Simulation summary

As measured, InSe (γ, R3m) has a thermal conductivity of 10.42 W/(m K) (in the basal plane) and a thermal conductivity of 1.74 W/(m K) (along c). r2SCAN+rVV10 predicts that β-InSe in P6₃/mmc has a r2SCAN phonon thermal conductivity in the a direction at 300 K from Boltzmann transport theory of 10.45 W/mK, a b-axis lattice thermal conductivity at 300 K from the Boltzmann transport equation with r2SCAN of 10.45 W/mK, a c-axis phonon thermal conductivity κ_ph at T = 300 K (Boltzmann transport equation, r²SCAN meta-GGA) of 1.38 W/mK, a phonon mean-free-path at a normalised accumulated thermal conductivity of 0.5 at 300 K (Peierls–Boltzmann equation, r²SCAN) of 73.2 nm, a κ_L (avg., isotopically pure, 300 K, r2SCAN-BTE) of 7.56 W/mK and a relative weight of four-phonon processes in the scattering of heat-conducting phonons at 300 K (r2SCAN Boltzmann transport) of 16.5 %.
r2SCAN+rVV10 gives KLaTe₂ in R-3m a r2SCAN phonon thermal conductivity in the a direction at 300 K from Boltzmann transport theory of 3.58 W/mK, a b-axis lattice thermal conductivity at 300 K from the Boltzmann transport equation with r2SCAN of 3.58 W/mK, a c-axis phonon thermal conductivity κ_ph at T = 300 K (Boltzmann transport equation, r²SCAN meta-GGA) of 1.75 W/mK, a phonon mean-free-path at a normalised accumulated thermal conductivity of 0.5 at 300 K (Peierls–Boltzmann equation, r²SCAN) of 22.9 nm, a κ_L (avg., isotopically pure, 300 K, r2SCAN-BTE) of 3.03 W/mK and a relative weight of four-phonon processes in the scattering of heat-conducting phonons at 300 K (r2SCAN Boltzmann transport) of 12.6 %.
r2SCAN+rVV10 gives Mg2TeSe in R3m a r2SCAN phonon thermal conductivity in the a direction at 300 K from Boltzmann transport theory of 13.02 W/mK, a b-axis lattice thermal conductivity at 300 K from the Boltzmann transport equation with r2SCAN of 13.02 W/mK, a c-axis phonon thermal conductivity κ_ph at T = 300 K (Boltzmann transport equation, r²SCAN meta-GGA) of 10.32 W/mK, a phonon mean-free-path at a normalised accumulated thermal conductivity of 0.5 at 300 K (Peierls–Boltzmann equation, r²SCAN) of 81.5 nm, a κ_L (avg., isotopically pure, 300 K, r2SCAN-BTE) of 12.83 W/mK and a relative weight of four-phonon processes in the scattering of heat-conducting phonons at 300 K (r2SCAN Boltzmann transport) of 16.3 %.
r²SCAN gives SrCaGe in Pnma a r2SCAN phonon thermal conductivity in the a direction at 300 K from Boltzmann transport theory of 1.71 W/mK, a b-axis lattice thermal conductivity at 300 K from the Boltzmann transport equation with r2SCAN of 1.89 W/mK, a c-axis phonon thermal conductivity κ_ph at T = 300 K (Boltzmann transport equation, r²SCAN meta-GGA) of 1.88 W/mK, a phonon mean-free-path at a normalised accumulated thermal conductivity of 0.5 at 300 K (Peierls–Boltzmann equation, r²SCAN) of 18.1 nm, a κ_L (avg., isotopically pure, 300 K, r2SCAN-BTE) of 1.86 W/mK and a relative weight of four-phonon processes in the scattering of heat-conducting phonons at 300 K (r2SCAN Boltzmann transport) of 9.9 %.
r²SCAN predicts that RbGeIO₆ in P312 has a r2SCAN phonon thermal conductivity in the a direction at 300 K from Boltzmann transport theory of 8.51 W/mK, a b-axis lattice thermal conductivity at 300 K from the Boltzmann transport equation with r2SCAN of 8.51 W/mK, a c-axis phonon thermal conductivity κ_ph at T = 300 K (Boltzmann transport equation, r²SCAN meta-GGA) of 1.39 W/mK, a phonon mean-free-path at a normalised accumulated thermal conductivity of 0.5 at 300 K (Peierls–Boltzmann equation, r²SCAN) of 18.5 nm, a κ_L (avg., isotopically pure, 300 K, r2SCAN-BTE) of 6.23 W/mK and a relative weight of four-phonon processes in the scattering of heat-conducting phonons at 300 K (r2SCAN Boltzmann transport) of 11.1 %.